First-principles data

r2SCAN+rVV10 run on bare Ru(0001), reaction HfCp2Me2 → C12H15Hf* + H* (by C-H scission; HfCp2Me2 = bis(cyclopentadienyl)dimethylhafnium) at a full inhibitor layer of acetylacetone (enol) (bound by Hacac → C5H7O2* + ½ H2; 2.5 per nm²), less one molecule per cell,, 1.57 nm² cell finished: Bader charge of the reacting Ru atom at the transition state = 0.07 e, Bader charge of the reacting C atom at the transition state = -0.27 e, Bader charge of the reacting H atom at the transition state = -0.02 e